DFT-PBEsol predicts that O diffusion along the coincidence interface of Rh(111) with Ti-terminated TiN(111) (matched at 16:13 surface cells, rotated by 13.9°, TiN strained by -0.4% and -0.4%) (remark: the same calculation in r2SCAN missed its lab check; an idealized interface) has an energy penalty for substitutional occupancy by O relative to its most stable state there of 0.68 eV and an energy of O in the interstitial position above its ground-state configuration there of 0.00 eV.